First-principles data

rhombohedral K₅H₄F [R3̄m] was studied in LDA, where its formation energy from the elements equals -0.84 eV per atom.